Formula  Space group  Functional  Result
cubic CoPb  Pm-3m  LDA  net magnetization 0.4 Bohr magnetons per atom
Ga2AlN3  Immm  PBEsol  VRH shear modulus G 168.6 GPa; E_Hill 410.8 GPa